rev-vdW-DF2 gives a bilayer of BiTeCl (Te-Bi-Cl from the bottom) on BiTeCl (Cl-Bi-Te from the bottom) in AcB BcA stacking (sites labeled bottom to top, uppercase for anions and lowercase for cations) (remark: not checked against measurements; sensitive to the choice of valence shells) an energy relative to AcB CaB stacking of 107.01 meV per unit cell and a d_int (distance between the layers' facing atomic planes) of 4.019 angstrom.